PtCuAl6 (P4/mmm) | PET-OMat-S (machine-learned potential) | bulk modulus 99 GPa
CaMnTeSO8 (P3m1), on the lattice of CaMgTeSO8 | PBEsol (remark: doubtful) | hole conductivity effective mass (directional harmonic mean) 3.799 m0
Sr8AuN4 (R-3m), +3.6% shear strain between [11-20] and [0001] | MACE-MPA-0 (machine-learned potential) | strain energy 1.227 meV/atom | τ 0.376 GPa
LiNbRuGe (F-43m), on the lattice of LiNbRuSi | r²SCAN | ν_H 0.307 | polycrystalline P-wave velocity 6.303 km/s | transverse sound velocity v_t of the polycrystalline aggregate 3.324 km/s | Debye temperature from elastic constants 463.0 K
SnGe2Si13 (P-42m) | MACE-MPA-0 (machine-learned potential) | bulk modulus 80 GPa
PbCdSe2 (P3m1) | SevenNet-l3i5 (machine-learned potential) | volume per atom 34.8 A^3/atom
filled skutterudite LaOs4As12, -2.4% uniaxial strain along [111] | r²SCAN | volume per atom 18.4 A^3/atom
MgWN2 (P63/mmc) | r2SCAN+SOC | volume per atom 9.7 A^3/atom